DFT results

orthorhombic MnCo (Cmmm, no. 65) / RPBE (remark: on (010)) / potential of zero charge in RPBE: -1.16 V / double layer's capacitance in RPBE: 20.1 μF/cm²
tetragonal Co<sub>8</sub>Ge (I4/mmm, no. 139) / RPBE (remark: on (301)) / potential of zero charge in RPBE: -0.01 V / double layer's capacitance in RPBE: 16.5 μF/cm²
orthorhombic NiCd (Cmcm, no. 63) / RPBE (remark: on (010)) / potential of zero charge in RPBE: -0.79 V / double layer's capacitance in RPBE: 18.7 μF/cm²
trigonal In<sub>3</sub>Te<sub>2</sub> (P-3m1, no. 164) / RPBE (remark: on (0001)) / potential of zero charge in RPBE: 0.20 V / double layer's capacitance in RPBE: 13.2 μF/cm²
tetragonal ordered CuSe<sub>0.25</sub>S<sub>0.75</sub> (P4mm, no. 99), face: (0 0 1) / RPBE (remark: on (001)) / potential of zero charge in RPBE: 0.92 V / double layer's capacitance in RPBE: 13.8 μF/cm²
orthorhombic RbPt<sub>2</sub>Zn<sub>3</sub> (Cmcm, no. 63) / RPBE (remark: on (100)) / potential of zero charge in RPBE: -2.05 V / double layer's capacitance in RPBE: 14.5 μF/cm²
LiSrCo25Ni15Al4B12 (R3m) / RPBE (remark: on (0001)) / potential of zero charge in RPBE: -1.10 V / double layer's capacitance in RPBE: 14.2 μF/cm²
YPd5Cd2 (I4/mmm), face: (0 0 1) / RPBE (remark: on (001)) / potential of zero charge in RPBE: -0.90 V / double layer's capacitance in RPBE: 20.1 μF/cm²
cubic PdTlSi (P2<sub>1</sub>3, no. 198) / RPBE (remark: on (110)) / potential of zero charge in RPBE: -0.97 V / double layer's capacitance in RPBE: 17.6 μF/cm²
monoclinic Au<sub>6</sub>AlSe<sub>2</sub> (P2<sub>1</sub>/m, no. 11) / RPBE (remark: on (001)) / potential of zero charge in RPBE: 1.11 V / double layer's capacitance in RPBE: 14.4 μF/cm²
rhombohedral CaYSi<sub>2</sub>Te<sub>6</sub> (R3, no. 146) / RPBE (remark: on (0001)) / potential of zero charge in RPBE: 1.04 V / double layer's capacitance in RPBE: 13.3 μF/cm²
triclinic CaY<sub>5</sub>Si<sub>6</sub>Te<sub>18</sub> (P1, no. 1) / RPBE (remark: on (001)) / potential of zero charge in RPBE: 0.91 V / double layer's capacitance in RPBE: 12.1 μF/cm²
Sn2AsTe (P2/m) / RPBE (remark: on (001)) / potential of zero charge in RPBE: 0.08 V / double layer's capacitance in RPBE: 14.1 μF/cm²